DFT results

| crystal | symmetry | lab value | method | result |
|---|---|---|---|---|
| GaAlSb2 | R3m | - | PET-MAD-S 1.6 (machine-learned potential) | Voigt–Reuss–Hill shear modulus 27.06 GPa; polycrystalline Young's modulus (Hill) 68.77 GPa; elastic constant C11 91.20 GPa; elastic constant C12 31.78 GPa; elastic constant C13 26.53 GPa; elastic constant C33 97.71 GPa |
| W (tungsten) | Im-3m | shear modulus = 150 GPa (soft), Young's modulus = 411 GPa (isotropic), C11 = 522.4 GPa (bcc, 298 K), C12 = 203 GPa (cubic, single crystal, 298 K), C44 = 160.7 GPa (single crystal, 298 K), Poisson's ratio = 0.284 (bcc, 293 K) | CHGNet 0.3.0 (machine-learned potential) | Voigt–Reuss–Hill shear modulus 53.59 GPa; polycrystalline Young's modulus (Hill) 150.6 GPa; elastic constant C11 321.3 GPa; elastic constant C12 235.7 GPa; elastic constant C44 62.30 GPa; ν_VRH 0.405 |
| K2PtCl6-type rubidium hexachlorozirconate | - | - | SevenNet-0 (machine-learned potential) | Voigt–Reuss–Hill shear modulus 3.18 GPa; polycrystalline Young's modulus (Hill) 8.48 GPa; elastic constant C11 11.49 GPa; elastic constant C12 6.90 GPa; elastic constant C44 3.96 GPa; ν_VRH 0.332 |
| Sb4SeTe5 | C2/m | - | PBE+D3(BJ) | Voigt–Reuss–Hill shear modulus 25.16 GPa; polycrystalline Young's modulus (Hill) 62.24 GPa; ν_VRH 0.237; longitudinal wave speed c_L in a polycrystal 3.341 km s⁻¹; v_t (polycrystal) 1.962 km s⁻¹; Debye temperature Θ_D from the average sound velocity 207.1 K |
| Sn2CSi5 | Cmm2 | - | PET-OMat-S (machine-learned potential) | Voigt–Reuss–Hill shear modulus 43.48 GPa; polycrystalline Young's modulus (Hill) 110.7 GPa |
| defect chalcopyrite cadmium gallium telluride | I-4 | - | DFT-PBEsol | Voigt–Reuss–Hill shear modulus 17.42 GPa; polycrystalline Young's modulus (Hill) 43.88 GPa; elastic constant C11 44.39 GPa; elastic constant C12 18.83 GPa; elastic constant C13 25.32 GPa |
| ScGa2N3 | Imm2 | - | MACE-MPA-0+D3(BJ) (machine-learned potential) | Voigt–Reuss–Hill shear modulus 64.78 GPa; polycrystalline Young's modulus (Hill) 170.9 GPa; ν_VRH 0.319; longitudinal wave speed c_L in a polycrystal 6.914 km s⁻¹; v_t (polycrystal) 3.562 km s⁻¹; Debye temperature Θ_D from the average sound velocity 514.8 K |
| dhcp aluminum | - | Al (Fm-3m): Young's modulus = 69 GPa (bulk); Al (fcc, Fm-3m): shear modulus = 26.2 GPa | MACE-MPA-0 (machine-learned potential) | Voigt–Reuss–Hill shear modulus 24.97 GPa; polycrystalline Young's modulus (Hill) 67.85 GPa; elastic constant C11 119.8 GPa; elastic constant C12 65.59 GPa; elastic constant C13 58.34 GPa; elastic constant C33 117.6 GPa |